First-principles data

r2SCAN meta-GGA gives the (10-12) surface of Hf2Ti3N4 (P-3m1) an electron work function of 2.84 eV.
r2SCAN meta-GGA gives hexagonal Ta2Ni3Si(21-30) surface (P63/mmc) an electron work function of 4.39 eV.
r2SCAN meta-GGA predicts that tetragonal Ni5Pt4(301) surface (I4/mmm) has an electron work function of 5.05 eV.
r2SCAN+rVV10 gives tetragonal Pd8Ge(301) surface (I4/mmm) an electron work function of 5.13 eV.
r2SCAN+rVV10 predicts that tetragonal Sc4IrIn3(104) surface (P4/mmm) has an electron work function of 3.99 eV.
r2SCAN meta-GGA gives orthorhombic Mn2Ir(311) surface (Cmmm) an electron work function of 4.75 eV.
r2SCAN meta-GGA gives tetragonal TiW8(211) surface (I4/mmm) an electron work function of 4.39 eV.
r2SCAN+rVV10 predicts that monoclinic Zr2RhCu(10-1) surface (P21/m) has an electron work function of 3.67 eV.
r2SCAN meta-GGA predicts that tetragonal YRhGa3Ge(116) surface (I4/mmm) has an electron work function of 4.15 eV.
r2SCAN meta-GGA predicts that rhombohedral W6Mo(70-71) surface (R-3) has an electron work function of 4.26 eV.
r2SCAN+rVV10 gives L21 ScNi2Al(110) surface (spin-restricted) an electron work function of 4.02 eV.
r2SCAN meta-GGA predicts that monoclinic BaMg11Au(011) surface (C2/m) has an electron work function of 3.55 eV.
r2SCAN meta-GGA gives monoclinic La2Al7(20-3) surface (C2/m) an electron work function of 3.56 eV.
r2SCAN+rVV10 predicts that bcc iron(411) surface has an electron work function of 3.91 eV. Experiment gives Fe (Im-3m) a work function of 4.7 eV (approximate).
r2SCAN+D4 gives rhombohedral La2SeCl2(0001) surface (R-3m) an electron work function of 3.76 eV.
r2SCAN meta-GGA predicts that the (110) surface of Cu3AsS4 (P-43m) has an electron work function of 5.44 eV.